Computed values

HSE06 hybrid DFT run on O vacancy near the amorphous Al2O3/amorphous InGaZn4O7 interface, distance to interface 2 = 3.8 Å, in a-InGaZn4O7, nearest neighbors 1 × Ga, 1 × In, 1 × Zn (remark: one site in one model; a metastable level; the glass itself may hold the carrier; the defect moves or rebonds away from this site; a nearby site is lower; a lower state of another sort isn't counted; not converged with the cell's size; a lower structure may be missing; this method missed its lab check) finished: Fermi level above the amorphous InGaZn4O7 VBM at which charge states +2 and +1 have equal formation energy = 2.12 eV, (+2/+1) charge transition level below the CBM of amorphous InGaZn4O7 = 0.35 eV, Fermi level above the amorphous Al2O3 VBM at which charge states +2 and +1 have equal formation energy = 2.33 eV, (+2/+1) charge transition level below the CBM of amorphous Al2O3 = 3.11 eV
HSE06 hybrid DFT run on O vacancy near the amorphous HfO2/amorphous InGaZn4O7 interface, a-HfO2 side, 5.5 Å from interface 2, site with 4 Hf nearest neighbors (remark: one site in one model; one charge is only metastable; a nearby site is lower; a lower state of another sort isn't counted; not converged with the cell's size; a lower structure may be missing; this method missed its lab check) finished: Fermi level above the amorphous InGaZn4O7 VBM at which charge states +2 and 0 have equal formation energy = 3.94 eV, (+2/0) charge transition level below the CBM of amorphous InGaZn4O7 = -1.47 eV, Fermi level above the amorphous HfO2 VBM at which charge states +2 and 0 have equal formation energy = 3.80 eV, (+2/0) charge transition level below the CBM of amorphous HfO2 = 1.75 eV